Crystal, Functional, Remark, Result
"amorphous arsenic-antimony-tellurium (50 at.% As, 18 at.% Sb and 32 at.% Te)", DFT (r2SCAN), a learned potential made the glass, static dielectric constant 30.6
amorphous Si71B21Ca8 oxynitride with 20% N, r2SCAN with HSE06's shift, a learned potential made the glass, computed Tauc gap 5.64 eV; refractive index at 633 nm 1.578
"amorphous arsenic-tellurium-selenium (40 at.% As, 33 at.% Te and 27 at.% Se)", DFT (r2SCAN), a learned potential made the glass, static dielectric constant 18.4
amorphous Si-B-Na-O (cation ratio Si:B:Na = 51:27:22), r2SCAN with HSE06's shift, a learned potential made the glass, computed Tauc gap 6.73 eV; refractive index at 633 nm 1.479
amorphous IGO (Ga:In = 52:48), DFT (r2SCAN), a learned potential made the glass, static dielectric constant 13.7
amorphous Ti-Pb-O (cation ratio Ti:Pb = 70:30), DFT (r2SCAN), a learned potential made the glass, static dielectric constant 29.7
amorphous Hf-Lu-Zr-Ta-O (cation ratio Hf:Lu:Zr:Ta = 40:30:16:14), r2SCAN with HSE06's shift, a learned potential made the glass, computed Tauc gap 5.10 eV; refractive index at 633 nm 2.073
"amorphous germanium-arsenic-selenium (16 at.% Ge, 5 at.% As and 79 at.% Se)", r2SCAN with HSE06's shift, "a learned potential made the glass; this method failed a lab check: Tauc gap, between like materials", computed Tauc gap 1.65 eV
amorphous Zn-Si-In-O (cation ratio Zn:Si:In = 55:30:15), r2SCAN with HSE06's shift, a learned potential made the glass, refractive index at 633 nm 1.821
"amorphous tungsten-tantalum-molybdenum-boron (45 at.% W, 9 at.% Ta, 6 at.% Mo and 40 at.% B)", DFT (r2SCAN), a learned potential made the glass, density 14.80 g/cm³; mean coordination 11.4; mean bond length 2.591 Å; formation energy -0.0641 eV/atom
amorphous Si56B44 oxynitride with 48% N, DFT (r2SCAN), a learned potential made the glass, static dielectric constant 5.76
amorphous Ta86Si14 oxide, DFT (r2SCAN), a learned potential made the glass, static dielectric constant 15.8